Formula  Symmetry  Theory  Net magnetic moment [μB/atom]
ZrCrAs  P-62m  DFT (r2SCAN)  0.8